Calculated properties

We ran hybrid DFT (HSE06) on neutral As$_{i}$ in triclinic In$_{4}$Ga$_{2}$PAs$_{5}$ (space group #1) (calculated in a cell of 36 atoms) and found that its calculated maximum gap around the Fermi energy is 0.827 eV and its calculated energy gap between occupied and unoccupied states is 0.000 eV. When S$_{I}$ in monoclinic ScClI$_{2}$ (space group #12) (doped with 25% sulfur) is calculated with SG4, the calculated maximum gap around the Fermi energy is 1.495 eV and the calculated energy gap between occupied and unoccupied states is 0.000 eV.